{"compound": "Al3BN2P2", "space_group": "P3m1", "system": "(11-20) surface, 8.2 Å film", "method": "HSE12s", "calculated band gap [eV]": 1.94}
{"compound": "Cu2HfP2", "space_group": "P-3m1", "system": "(0001) surface, 12.1 Å film", "method": "vdW-DF2", "calculated band gap [eV]": 0.00}
{"compound": "Cs2KNiF6", "space_group": "Fm-3m, #225", "system": "(110) surface plane, thickness t = 9.4 Å", "method": "HSE", "remark": "doubtful", "calculated band gap [eV]": 1.18}
{"compound": "TiTaMn", "space_group": "I4mm, #107", "method": "HSE", "calculated band gap [eV]": 0.00}